According to TASK, CsInSnF6 in P312 has an electron effective mass of 1.42 m₀.
According to vdW-DF-cx, C6Cl4S4 in P2_1/c has an electron effective mass of 1.72 m₀.
According to SCAN, 3R-InAgO2 (+3.38% shear deformation between [1-100] and [11-20]) has an electron effective mass of 0.31 m₀.
According to DFT (r2SCAN), Sr4Hf3O10 in I4/mmm (biaxially strained by -0.5% in the (110) plane) has an electron effective mass of 0.51 m₀.
At the v2-sregTM level, TlMgSbBr6 in P312 shows an electron effective mass of 1.17 m₀.
At the vdW-DF level, CuCrS2 in P63/mmc shows an electron effective mass of 0.86 m₀.
At the rVV10 level, C9H6FNO3S in P-1 shows an electron effective mass of 3.12 m₀.
According to SCAN, LiSeAsS in Cm (biaxially strained by +0.5% in the (100) plane) (remark: doubtful) has an electron effective mass of 0.12 m₀.